Q: What does r2SCAN+U give for iron titanium oxide (Fe3TiO6) in Cm, monoclinic?
A: The theoretical density is 4.56 g/cc and the formation energy with respect to competing phases is 116 meV per atom.